rev-vdW-DF2//r2SCAN+rVV10 gives atomic O adsorbed on α-cristobalite SiO2(101) with 4.9 NH2 per nm² (coverage 0.61 per nm²) (remark: not checked against measurements; the surface is metastable, as it has a lower form; at best metastable, as a reacted form is lower in r2SCAN+rVV10) an adsorption energy (negative if bound) of -2.40 eV and an adsorption energy (against half a free O2 molecule) of 0.69 eV.

ωB97M-V//r2SCAN+rVV10 gives Hf(OiPr)4 adsorbed on Si(100)-(2×1), with one H on each dimer atom (coverage 0.42 per nm², intact) (remark: not checked against measurements; counts from the monomer, though the vapour can be largely dimers) an adsorption energy (negative if bound) of -0.92 eV.